First-principles data

Q: What does r2SCAN meta-GGA give for AlBAs2 (P-4m2) ([001] axis strained uniaxially by -1.6%)?
A: The lattice constant a is 3.677 Å, the lattice constant c is 5.330 Å, the density is 4.324 g/cm³, the mean distance to the nearest neighbour is 2.219 Å, the shortest distance from B to its first shell of neighbours is 2.162 Å and the longest distance from B to its first shell of neighbours is 2.162 Å.